1. PbCNi3 (Pm-3m, cubic), at the lattice parameters of MgCNi3: DFT-PBE bulk modulus 261 GPa